Calculated properties

zinc-blende ZnSe (space group F-43m), Si interstitial (Si_i) by r2SCAN → nearest-neighbour distance d_NN of Si (neighbour: Zn), charge +1 2.36 Å, nearest-neighbour distance d_NN of Si (neighbour: Se), charge 0 2.17 Å, nearest-neighbour distance d_NN of Si (neighbour: Zn), charge -1 2.25 Å